Simulation summary

Crystal	Space group	Theory	Bulk modulus K [GPa]
cubic Sr2FeRhO6	No. 225	r2SCAN+U	172
Ca5Si2O8(SO4)	Pnma	DFT-r2SCAN	80